Simulation summary

[harmonic transition-state theory on r2SCAN+rVV10//rev-vdW-DF2] CH3(ad) → CH2(ad) + H(ad) on CoAl(110) (Al/Co-terminated) with CH3 precoverage 7.7 nm⁻², 0.91 nm² surface supercell (remark: the same calculation in rev-vdW-DF2 missed its lab check on clean surfaces' barriers; the energy of spin polarization is rev-vdW-DF2's; the slab's lower magnetic state isn't used): log₁₀(k_−1/s⁻¹), reverse step, per site with θ = 1 for each reacting adsorbate, T = 300 °C = 9.5
[r2SCAN+rVV10] bare Mo(110), loss peak (mostly the C-H stretch of CH3 bonded to C; the higher in wavenumber of 2 such) in the infrared difference spectrum (after less before, reacting groups only, field normal to the surface, 20 cm-1 line width) of the step Et* + H* → C2H6 (earlier: C2H6 dissociates at a bond to H), 1.1 nm² cell (remark: not checked against measurements; the product may have lower forms): magnitude of the negative IR difference peak per cell, as the intensity of one line of equal height = 6.6 km/mol
[HISS + one-dimensional multiphonon theory with HSE06 coupling] rutile germania, point defect W_Ge, overall spin moment 1 μB when the defect charge is +1, 2 μB when it is 0 (remark: other routes probably dominate; depends on where the coupling is taken; such values missed their lab check badly, and real capture can be far faster): σn (direct multiphonon, 300 K, q = +1) = 1.7e-18 cm²
[HSE06 ΔSCF on r2SCAN+rVV10 geometries] amorphous Al2O3 with 7.2 OH per nm², Si atom (bonded to 3 O and C) of intact adsorbed SiPh(OMe)3, coverage 0.45 per nm² (remark: its lab check passed, but had no case like this; one small patch, and a learned potential made the glass; the surface is metastable, as it has a lower form): Si 2p3/2 binding energy (referenced to the vacuum level of the adsorbate-free surface, calibrated to one measured line) = 107.89 eV
[HSE06] BN (boron nitride) (F-43m), point defect C_N, overall spin moment 0 μB when the defect charge is +1, 1 μB when it is 0 (remark: from an extrapolated curve; such values missed their lab check): reorganisation energy λ for q = +1, starting at the q = 0 equilibrium geometry = 0.63 eV, Huang–Rhys factor in charge state +1, starting from the geometry of charge state 0 = 7.3
[HISS] rutile SnO2 (P42/mnm), Zn on Sn's site, net spin 3 μB at charge +1 and 2 μB at charge 0 (remark: the same atoms are lower as another defect; such values missed their lab check): FWHM at 0 K of the luminescence from electron capture by a centre of charge +1 = 0.52 eV
[r2SCAN ΔSCF on r2SCAN+rVV10 geometries] fluorinated monoclinic HfO2(-111), with 18.3 F per nm², C atom (bonded to 3 H and C; C-C 1.51 Å; one of 3 alike) of intact adsorbed Si(OEt)4, coverage 0.76 per nm² (remark: not checked against measurements; the surface is metastable, as it has a lower form; a bond of the surface opens): C 1s BE shift relative to C bonded to 3 H and C in isolated gas-phase Si(OEt)4 = 1.51 eV, initial-state part of the C 1s shift (relative to C bonded to 3 H and C in gaseous Si(OEt)4) = 2.11 eV, final-state (screening) part of the C 1s shift (relative to C bonded to 3 H and C in gaseous Si(OEt)4) = -0.60 eV
[HSE06] zinc-blende gallium(III) arsenide, point defect Mo_i, overall spin moment 1 μB when the defect charge is +1, 0 μB when it is 0: configuration coordinate displacement ΔQ for the +1/0 transition = 2.55 amu^½ Å, maximum displacement of any atom between the q = +1 and q = 0 geometries = 0.14 Å
[r2SCAN+rVV10] α-quartz SiO2(10-10) with 7.6 vicinal silanols per nm², after replacing 2.3 OH per nm² by F, surface unit cell of 1.31 nm²: shift of the vacuum level from the unmodified surface, relative to the potential deep in the slab = -0.05 eV
[ωB97M-V//ωB97X-D3(BJ)] reactant-complex minimum on the gas-phase potential energy surface for the oxidative addition Rh(CH2CHCH2)(CO) + SiH2Cl2 → Rh(CH2CHCH2)(SiH2Cl)Cl(CO), singlet state (remark: not checked against measurements): enthalpy change from the free reactants at 298 K = -141.3 kJ mol⁻¹
[LAK on r2SCAN geometries] wurtzite CdSe (P63mc) with Ga on 2.78% of the Cd sites (4.9×10²⁰ cm⁻³), periodic array of neutral dopants, at the undoped r2SCAN+rVV10 lattice, no spin-orbit coupling (remark: not checked against measurements): VBM energy of the doped crystal relative to the pristine VBM, after alignment at the host cores = -0.033 eV, spectral weight retained by the valence band edge = 95 %, fraction of the valence band edge state on gallium = 0.1 %, shift of the conduction band minimum on doping, referenced to the host atomic cores = -0.116 eV, band-unfolding weight of the CBM state = 94 %, atom-projected weight of Ga at the conduction band edge EC = 4.9 %
[r²SCAN] amorphous In-Ga-Zn-O (In:Ga:Zn = 1:3:6), O atom (bonded to 1 Ga and 2 Zn; 3.17 Å from the defect) at interstitial H (charge -1; as H on metal; nearest metals Zn at 1.6 Å, Zn at 1.9 Å, Zn at 2.7 Å, Ga at 2.9 Å and Zn at 3.3 Å) (remark: not checked against measurements; a learned potential made the glass; usually not the lowest form at this charge; includes a lasting rearrangement of the glass; without the cell's charged background, about 0.2 eV higher per unit of positive charge; with the core hole its sign may differ): initial-state contribution to the O 1s binding energy shift from the average over O atoms in the defect-free film = -0.39 eV, initial-state oxygen 1s core-electron binding energy minus that of the same atom without the defect = -0.01 eV
[optB86b-vdW on r2SCAN geometries] RuTi (Pm-3m), Hf diffusion by exchange with a vacancy, on the Ti sublattice, in a pair with one Ti vacancy (remark: not checked against measurements): Eb(solute–vacancy), with Eb > 0 for attraction = 0.10 eV
[PBEsol ΔSCF on r2SCAN+rVV10 geometries] bare GaN(10-10), surface Ga atom (bonded to 3 N, and to N of the adsorbate; 0.1 Å below the adsorbate-free surface's top heavy atom) beside reacted NF3 (split into N2 (with N from the slab, on Ga) and 3 × F (on Ga)), coverage 1.01 per nm² (remark: its lab check passed, but had no case like this; its calibration, in a metal, may not carry over; other products may be lower): Ga 2p3/2 binding energy (referenced to the vacuum level of the adsorbate-free surface, calibrated to one measured line) = 1122.60 eV
[HSE06 ΔSCF on r2SCAN+rVV10 geometries] (10-10)-oriented AlN whose outermost Al atoms each carry one NH2 and whose outermost N atoms each carry one H, C atom (in C5H7O2, which has no bond to the surface; bonded to 3 H and C; one of 2 alike) of reacted acetylacetone (enol) (split into C5H7O2 (with no bond to the surface) and H (on N)), surface coverage 1.08 nm⁻² (remark: its lab check passed, but had no case like this; other products may be lower): C 1s binding energy (referenced to the vacuum level of the adsorbate-free surface, calibrated to one measured line) = 289.34 eV
[PBEsol] F GB diffusion, Σ5 (001) twist boundary in fcc Ir (remark: the same calculation in r2SCAN missed its lab check): segregation energy referenced to the solute's lowest-energy site in bulk Ir (negative values favor segregation) = -1.49 eV
[optB88-vdW on rev-vdW-DF2 geometries] bare Pt(111) surface, ordered monolayer of the alcohol C12H26O (R-OH → RO* + ½ H2, R = dodecyl), 4.28 molecules per square nanometre, with 2 in the computational cell (remark: not checked against measurements): ΔE_rxn per molecule (vs uncoated surface + gas, negative if favourable) = -0.98 eV
[DD-r2SCAN] tetragonal STO (I4/mcm), point defect Co_Ti, total spin moment of 1 μB in the 0 charge state and 2 μB in the -1 charge state, with a metastable structure in the -1 charge state (remark: the spin is unsure; a lower electronic state was found; depends on the cell's size; may include a distortion of the host itself; such values missed their lab check): reorganisation energy λ for q = 0, starting at the q = -1 equilibrium geometry = 1.08 eV, Huang–Rhys factor in charge state 0, starting from the geometry of charge state -1 = 32, ħΩ (charge 0, 0/-1 configuration coordinate) = 27 meV, reorganisation energy λ for q = -1, starting at the q = 0 equilibrium geometry = 1.23 eV, Huang–Rhys factor in charge state -1, starting from the geometry of charge state 0 = 32, ħΩ (charge -1, 0/-1 configuration coordinate) = 32 meV
[r2SCAN ΔSCF on r2SCAN+rVV10 geometries] bare monoclinic ZrO2(-111), surface Zr atom (bonded to 6 O and H; 1.4 Å below the adsorbate-free surface's top heavy atom; one of 3 alike) beside intact adsorbed Si2H6, coverage 0.75 per nm² (remark: its lab check passed, but had no case like this; at best metastable, as a reacted form is lower; less sure for a transition metal in a compound): initial-state contribution to the substrate-referenced zirconium 3d5/2 binding-energy shift = -0.01 eV
[RPBE//rev-vdW-DF2] the reaction Co(iPr-amd)2(g) + 2 SiH4(g) → CoSi2(s) + 2 HiPr-amd(g) + 3 H2(g), HiPr-amd: N,N'-diisopropylacetamidine, iPr-amd: N,N'-diisopropylacetamidinate (remark: this method missed its lab check, putting depositions too far uphill): reaction energy without zero-point or thermal corrections = -3.19 eV, free energy change of the reaction at 200 °C, 1 bar of each gas = -4.35 eV, free energy change of the reaction at 300 °C, 1 bar of each gas = -4.60 eV, free energy change of the reaction at 400 °C, 1 bar of each gas = -4.86 eV
[RPBE on r2SCAN geometries] hafnium in place of an tungsten atom in amorphous W2C, site average (remark: not checked against measurements; a learned potential made the glass): E_f of the substitutional defect relative to bulk Hf and bulk W = -1.08 eV
[r²SCAN] additional Cl atom in a-W4N, averaged over supercells, no ZPE correction (remark: not checked against measurements; an unconverged hop may be higher; for H in metallic glasses such barriers are mostly above the measured ones; a learned potential made the glass): activation energy for permeation per atom relative to Cl2 gas = 3.94 eV
[RPBE ΔSCF on r2SCAN+rVV10 geometries] bare Al(111), N atom (bonded to N, and to 3 Al of the surface) of intact adsorbed N2O, coverage 0.91 per nm² (remark: not checked against measurements; at best metastable, as a reacted form is lower): N 1s XPS BE shift (ref. N bonded to N in N2O gas, adsorbate-free surface WF added) = -6.36 eV
[HISS] Si₂Ge≡Si• defect at a HfO2/SiO2 dielectric on Si0.5Ge0.5(001) pseudomorphic to Si, 0.6 Å into the Si0.5Ge0.5 from interface 4, the lower (001) face of Si0.5Ge0.5 against SiO2, total charge +1, reaction: Si-H + H on an anion → bare Si + H2 (remark: one path at one site in one model; the reactants have a lower arrangement; the same calculation in HSE06 missed its lab check): barrier for the forward reaction = 1.36 eV, ΔE = E_final − E_initial = 1.03 eV
[r2SCAN+rVV10//rev-vdW-DF2] Al(CH3CH(CH2)CH3)2(Me-amd) adsorbed on Al-terminated NiAl(100), Me-amd: N,N'-dimethylacetamidinate (remark: the same calculation in rev-vdW-DF2 missed its lab check on binding energies; some starts fell apart, so it may be short-lived): harmonic-oscillator adsorption free energy at 10 Pa, 200 °C = -1.60 eV, harmonic-oscillator adsorption free energy at 10 Pa, 300 °C = -1.23 eV, harmonic-oscillator adsorption free energy at 10 Pa, 400 °C = -0.86 eV
[r2SCAN+rVV10 on r2SCAN geometries] Ru (P63/mmc), cleavage through a sheet of Ni on Ru sites in the (0001) plane, 3.95 Ni per nm² or 1 per 4 primitive cells of the plane, neutral cell, cut between atomic planes 2.13 Å apart (remark: the same calculation in r2SCAN missed its lab check): change in relaxed ideal work of fracture per Ni atom (energy at the new surface minus that in the bulk, negative if embrittling) = -0.54 eV, relative change in relaxed work of separation with respect to the pure crystal = -5.3 %
[r2SCAN-D4/SMD//B3LYP-D4] Si–O bond cleavage in Si(OH)F2-OSiH3 (a cluster model of SiO2) by HF in aqueous solution, 4 additional explicit water molecules, 1 M etchant, associative mechanism (remark: this method missed its lab check): Δ‡G at 25 °C (greatest increase from the reactants or any preceding local minimum) = 32.1 kJ mol⁻¹, log10 of the Eyring rate constant per bond (s⁻¹) at 25 °C and 1 M etchant = 7.2
[RPBE//rev-vdW-DF2] reaction Rh(C2H4)2(Cp)* → Rh(cyclo[CCHCHCHCH])(C2H4)2* + H* on Rh(111) precovered with 7.6 CO per nm², 1.57 nm² surface supercell (remark: any barrier to entering the layer is left out): ETS relative to the gas-phase reactant = 1.23 eV
[rev-vdW-DF2] solid Ba(C5Me5)2(thf)2, C2/c molecular crystal with 4 formula units in the primitive unit cell (remark: this method missed its lab check on differences between like compounds; melting and decomposition are ignored; this method overstates metal-organics' vapor pressures, on average over tenfold; this functional's sublimation energies depend on the pseudopotentials): common logarithm of the equilibrium vapor pressure in Pa at 25 °C = -11.9, common logarithm of the equilibrium vapor pressure in Pa at 200 °C = -0.1, common logarithm of the equilibrium vapor pressure in Pa at 250 °C = 1.8, common logarithm of the equilibrium vapor pressure in Pa at 300 °C = 3.4, temperature at which the vapour pressure of the solid reaches 1 Torr = 532 K
[r²SCAN] amorphous GaZnO_x (Ga/Zn = 5/1), O atom (neighbours Ga at 1.84 Å (which has 4 O), Ga at 1.90 Å (5 O), Ga at 1.94 Å (4 O); 1.95 Å from the defect) at an O vacancy with one H 4.0 Å away (charge +1; as H on metal; the missing O was bonded to 3 Ga; the metals nearest to the vacant site are Ga at 1.7 Å, Ga at 2.1 Å, Ga at 2.4 Å, Ga at 3.0 Å and Ga at 3.4 Å) (remark: not checked against measurements; a learned potential made the glass; includes a lasting rearrangement of the glass; without the cell's charged background, about 0.2 eV higher per unit of positive charge; with the core hole its sign may differ): initial-state contribution to the O 1s binding energy shift from the average over O atoms in the defect-free film = 0.30 eV, initial-state oxygen 1s core-electron binding energy minus that of the same atom without the defect = 0.94 eV
[HSE06-D3(BJ) on r2SCAN+rVV10 geometries] SnSSe (S-Sn-Se from the bottom) on ZrS2 bilayer midway between AbC AcB and AbC BaC stacking, stacking notation starts at the bottom, capitals mark anions, common in-plane lattice imposed on the layers (remark: not checked against measurements): ΔV (top vacuum − bottom vacuum) = 321.1 mV
[r²SCAN] diamond cubic silicon, Pt_Si-F_i associate, total spin moment of 1 μB in the 0 charge state and 0 μB in the -1 charge state, with a metastable structure in the 0 charge state (remark: this method missed its lab check): acceptor ionization energy (0/−1) = 0.35 eV, (0/−1) charge transition level below the CBM = 0.43 eV